First-principles data

When the bimolecular gas-phase abstraction step CH3 + IrCl3 → CH3Cl + IrCl2 is calculated with transition-state theory with Eckart tunneling on ωB97M-V//ωB97X-D3(BJ) (remark: not checked against measurements; overstated, as the saddle lies below the reactants; strong spin-orbit coupling is left out), the log10 of the reaction probability per collision (100 °C, high-pressure limit) is -4.3, the log10 of the reaction probability per collision (200 °C, high-pressure limit) is -4.4, the log10 of the reaction probability per collision (300 °C, high-pressure limit) is -4.5 and the log10 of the reaction probability per collision (400 °C, high-pressure limit) is -4.5.

When F on O's site in rutile TiO2 (P42/mnm) (charge 0, spin 1/2, about Cs symmetry, nucleus: Ti with 6 O at 1.88 to 2.01 Å, 2.84 Å from the atom with the most spin) is calculated with HSE06 (remark: hardly checked against measurements for such a metal; much of the isotropic part may be the PAW potential's error; the orbital term is left out, and may be large), the principal ⁴⁷Ti hyperfine value (smallest in size) is -0.81 MHz, the principal ⁴⁷Ti hyperfine value (middle in size) is 2.00 MHz, the principal ⁴⁷Ti hyperfine value (largest in size) is 4.29 MHz and the core-polarization part of the isotropic ⁴⁷Ti hyperfine coupling is 5.72 MHz.

When iodine diffusing interstitially in titanium nitride (No. 225) (stable configuration: substitutional I on the N sublattice plus the ejected N atom) is calculated with PBEsol + harmonic transition-state theory on rescaled r2SCAN geometries and vibrations (remark: not checked against measurements; the small cell strains the interstitial, raising its energy; the small cell strains the saddle, raising its energy; a lower path may have been missed; most of the impurity would be trapped at vacancies, so a measured diffusivity would be lower), the log10 of the diffusivity in m²/s (100 °C) is -60.7, the log10 of the diffusivity in m²/s (400 °C) is -36.7, the log10 of the diffusivity in m²/s (800 °C) is -25.6, the activation energy of diffusion (Arrhenius slope at 400 °C) is 3.99 eV and the log10 of the diffusion prefactor D0 in m²/s (400 °C) is -6.8.

When LuNiAl2 (No. 63) (crystal structure from r2SCAN, cell edges a, c, b in order of increasing length) is calculated with r2SCAN+SOC, the ballistic conductance per area (across the (111) plane) is 0.507 ×10¹⁵ S/m².

When the elementary step N2O* + * → NO* + N* on Cu(111) is calculated with harmonic transition-state theory on r2SCAN+rVV10//rev-vdW-DF2 (remark: the same calculation in rev-vdW-DF2 missed its lab check on barriers), the log10 of the forward rate constant in s⁻¹ (200 °C) is -1.7, the log10 of the forward rate constant in s⁻¹ (300 °C) is 0.4, the log10 of the forward rate constant in s⁻¹ (400 °C) is 2.0, the log10 of the backward rate constant in s⁻¹ (300 °C, per site at unit coverages) is 7.4 and the log10 of the reaction probability per collision from the gas (300 °C) is -11.9.

When gaseous BCl2(NEtMe) (name: dichloro(ethylmethylamino)borane) is calculated with ωB97M-V//ωB97X-D3(BJ), the change in the cation's energy on relaxing from the neutral's geometry is -0.40 eV.

We ran r2SCAN with HSE06 band edges on an arsenic substitutional on aluminum (As_Al) in aluminum nitride (remark: a charge may not be stable; the host's gap may be too narrow) and found that its transition level above valence band (0/-1) is 4.62 eV, its transition level below conduction band (0/-1) is 0.98 eV, its transition level above valence band (-1/-2) is 4.64 eV and its transition level below conduction band (-1/-2) is 0.96 eV.

When the reaction O-H* + HfCl4 → O-HfCl3* + HCl at a full inhibitor layer of dichlorodimethylsilane (bound by SiMe2Cl2 + H* → SiC2H6Cl* + HCl; 2.8 per nm²) on amorphous SiO2 film surface with an areal OH density of 4.1/nm² (supercell area 1.45 nm², p_gas = 10 Pa) is calculated with transition-state theory on r2SCAN+rVV10 (remark: not checked against measurements; one patch of a glass that a learned potential made; the slab has a lower form; with estimated vibrations), the log10 of the rate constant of desorption of the gaseous product in s⁻¹ (250 °C) is 11.8 and the log10 of the reaction probability per collision (250 °C) is -6.5.

When an antimony substitutional on arsenic (Sb_As) in gallium arsenide (charge-neutral) is calculated with HSE06 (partly with r2SCAN force constants) + T-matrix and Boltzmann transport (remark: the same calculation in r2SCAN missed its lab check), the lattice thermal conductivity at 300 K (1e17 defects/cm³) is 46.2 W/(m K), the lattice thermal conductivity at 300 K (1e18 defects/cm³) is 46.1 W/(m K), the lattice thermal conductivity at 300 K (1e19 defects/cm³) is 44.9 W/(m K), the lattice thermal conductivity at 300 K (1e20 defects/cm³) is 37.6 W/(m K) and the lattice thermal conductivity at 300 K (1e21 defects/cm³) is 21.2 W/(m K).

We ran r2SCAN + a Boltzmann size-effect model on breithauptite (nickel antimonide) (single-crystalline, (10-11) top surface, in-plane current with I ⟂ [-12-10], specularity parameter p = 0 at all surfaces) (remark: not checked against measurements; its bulk resistivity comes from a calculation that missed its lab check) and found that its square-wire resistivity at 295 K (5 nm wide) is 30.6 μΩ cm, its square-wire resistivity at 295 K (10 nm wide) is 19.5 μΩ cm and its square-wire resistivity at 295 K (20 nm wide) is 13.9 μΩ cm.

We ran r²SCAN on Rh (fcc) sigma-7 (321)[-111] symmetric tilt grain boundary with Mo solute (replacing Rh at the most open boundary site, coverage of one solute atom per 0.81 nm²) (remark: this method missed its lab check) and found that its segregation energy from a substitutional site in bulk Rh (negative if bound) is 0.06 eV.

We ran r2SCAN ΔSCF on r2SCAN+rVV10 geometries on a C atom (in C6H16HfN2; bonded to 3 H and C; C-C 1.52 Å) of the adsorbed product of the step O-H* + O-Hf(NEtMe)3* → (O)2Hf(NEtMe)2* + HNEtMe (earlier: Hf(NEtMe)4 binds at O-H and loses NEtMe as HNEtMe) on surface-hydroxylated m-HfO2(-111) (2.3 OH_t and 2.3 OH_br per nm²) (surface coverage 0.76 nm⁻²) (remark: not checked against measurements; the product may have lower forms) and found that its core-level C 1s binding-energy shift (relative to C bonded to 3 H and C in gaseous Hf(NEtMe)4) is -0.14 eV, its initial-state part of the C 1s shift (relative to C bonded to 3 H and C in gaseous Hf(NEtMe)4) is 0.81 eV and its final-state (screening) part of the C 1s shift (relative to C bonded to 3 H and C in gaseous Hf(NEtMe)4) is -0.95 eV.